Calculations on ordered Cd$_{0.75}$Hg$_{0.25}$S$_{0.25}$Te$_{0.5}$Se$_{0.25}$ (Cm) with DFT-PBE (remark: doubtful: it includes the strain energy of another functional's geometry) yield an energy of mixing from Cd3HgSTe3 and Cd3HgSSe3 in the R3m structure of 8.785 meV/atom.